Crystal	Symmetry	Case	Theory	Remark	Result
amorphous In-Ga oxide (In:Ga = 1:2)	-	O atom (bonded to 1 In and 2 Ga; to 1 In and 3 Ga without the defect; 3.62 Å from the defect) at an O vacancy (charge 0; the missing O was bonded to 2 In and 1 Ga; nearest metals Ga at 1.4 Å, In at 2.1 Å, In at 2.5 Å, Ga at 2.9 Å and Ga at 3.3 Å)	r2SCAN	not checked against measurements; a learned potential made the glass; with the core hole its sign may differ	O 1s binding energy shift in the initial-state approximation, relative to the O mean in the pristine film -0.40 eV; initial-state chemical shift of the O 1s XPS binding energy from the same atom's defect-free value -0.51 eV
orthorhombic Hf0.5Zr0.5O2 between W(001) electrodes with 6.0 more O per nm²	-	added F atom (bonded to 2 Zr at 2.09 to 2.10 Å with an angle of 142°; 2.5 Å into the orthorhombic Hf0.5Zr0.5O2 from the electrode's outer plane that the polarization points towards) at interstitial F (2.5 Å into the orthorhombic Hf0.5Zr0.5O2 from the electrode's outer plane that the polarization points towards) in a stack	PBEsol ΔSCF on r²SCAN geometries	atoms' shifts narrowly missed their lab check; one small model of the interface; the stack has a lower, rebuilt form; includes a wider rearrangement of the stack; the oxide's binding energies are probably too high	F 1s XPS peak position in binding energy (EF = 0, calibrated to one measured peak) 685.20 eV
hydroxylated hexagonal La2O3(0001), with 10.0 OH per nm²	-	C atom (in C5H7O2; bonded to 3 H and C; one of 2 alike) of reacted acetylacetone (enol) (split into C5H7O2 (on La) and H (on O)), coverage 0.83 per nm²	HSE06 ΔSCF on r²SCAN+rVV10 geometries	not checked against measurements; one of several forms of this termination; the surface is metastable, as it has a lower form; other products may be lower; a little less sure, as it converged slowly	carbon 1s core-level shift relative to C bonded to 3 H and C in acetylacetone vapour, averaged over 2 such atoms -1.87 eV
a vacancy of Pt beside an adatom of H in free-standing monolayer 1T-PtSe2	-	-	HSE06	the same atoms are lower as another defect; such sites, shapes and spins missed their lab check	total magnetic moment (spin only) in charge state +2 1 μB; distance from H to the nearest Se atom, charge state q = +2 1.48 angstrom; perpendicular height of the H atom above the sheet's outermost atomic plane for q = +2 1.29 angstrom; QB(H) at q = +2 -0.04 e; total magnetic moment (spin only) in charge state +1 0.0 μB; distance from H to the nearest Se atom, charge state q = +1 1.48 angstrom
a-ZrO₂ on a-SiO₂	-	O atom (bonded to 3 Zr at 2.03 to 2.22 Å; 1.6 Å from the defect's centre; 1.9 Å into the amorphous ZrO2 from the interface) at an O vacancy (charge +2; 2.8 Å into the amorphous ZrO2 from the interface) in a stack	r²SCAN ΔSCF on HSE06 geometries	atoms' shifts narrowly missed their lab check; one small model of the interface; includes a wider rearrangement of the stack; atoms move off their sites	O 1s core-level shift (CLS) referenced to the same atom in the defect-free cell 0.39 eV
Al₃Ni₂	P3̄m1	-	r2SCAN	-	bulk electronic density of states at EF 0.245 states/(eV atom)
Pd₂Si	P6̄2m	cleavage on the (10-10) plane, Fe₂P prototype, cleavage between planes spaced 1.49 Å, asymmetric terminations: Pd and Si on one surface, Pd only on the other	RPBE on rescaled r²SCAN geometries	not checked against measurements	rigid decohesion energy (sum over both surfaces, no relaxation) 2.95 J/m2; ideal cleavage strength (rigid separation, estimated at the opening where the r2SCAN stress peaks) 21.1 GPa
CoSi	P2₁3	randomly placed interstitial O atoms, c = 12.0/100 per lattice site, FM starting guess	r²SCAN on PBEsol geometries	some moments ended antiparallel, which may not be the lowest order; a cell changed shape, which a film might not allow; not fully relaxed; this functional tends to overestimate metals' moments	average local moment magnitude 0.19 μB; max. abs. site magnetic moment 1.24 μB